{"formula": "CRu3Th", "sg": "Pm-3m", "xc": "r2SCAN meta-GGA", "magnetic moment per atom [μB per atom]": 0.00}
{"formula": "SrCu2O2", "sg": "I41/amd", "case": "no spin", "xc": "r2SCAN+rVV10", "heat of formation [eV atom⁻¹]": -1.55}
{"formula": "La3S4", "sg": "I-43d", "xc": "r2SCAN meta-GGA", "magnetic moment per atom [μB per atom]": 0.00}
{"formula": "KAlTe2", "sg": "I4/mcm", "xc": "r2SCAN+rVV10", "average volume per atom [Å^3/atom]": 31.8}
{"formula": "Na2O2Zn", "sg": "Pbcn", "xc": "r2SCAN meta-GGA", "magnetic moment per atom [μB per atom]": 0.00}
{"formula": "RhTe4Zr", "sg": "P2/m", "xc": "r2SCAN+rVV10", "volumetric mass density [g/cm3]": 6.96, "crystal binding energy relative to isolated atoms [eV atom⁻¹]": 4.29, "DOS at the Fermi level [per eV per atom]": 0.411}
{"formula": "AgF4Ni", "sg": "Cmmm", "xc": "r2SCAN meta-GGA", "calculated band gap [eV]": 0.00}
{"formula": "Ca2MgH6", "sg": "P-3m1", "xc": "r2SCAN meta-GGA", "volumetric mass density [g/cm3]": 1.97, "signed distance to the hull of all other phases (positive above) [meV atom⁻¹]": 42, "crystal binding energy relative to isolated atoms [eV atom⁻¹]": 2.71}
{"formula": "AlN: AlN with 1 Sc and 2 H added, and 1 Al removed, in charge state +2, structure b56cad", "xc": "r2SCAN meta-GGA", "net change in energy since the start [eV]": -1.11}
{"formula": "ScPO4", "sg": "Cmcm", "case": "(110) surface", "xc": "r2SCAN meta-GGA", "surface energy γ [J m⁻²]": 1.47}
{"formula": "perovskite potassium magnesium fluoride", "sg": "Pm-3m", "xc": "HSE06 hybrid DFT", "calculated min. direct gap [eV]": 9.96}
{"formula": "PdTa2", "sg": "P4/nmm", "xc": "r2SCAN meta-GGA", "magnetic moment per atom [μB per atom]": 0.00}